Simulation summary

Q: What does r2SCAN give for Ta4Nb3V (space group P4/mmm, no. 123)?
A: The phonon contribution to the basal-plane electrical resistivity at 300 K is 21.86 μΩ·cm, the ρph(300 K) along c is 30.45 μΩ·cm, the EPC constant λ is 1.226 and the electron MFP at 300 K is 2.294 nm.